DFT results

film of hexagonal Zr5Al3C(0001) on cubic GaSb(111)A by r2SCAN+rVV10 => interface dipole potential step ΔV -0.67 eV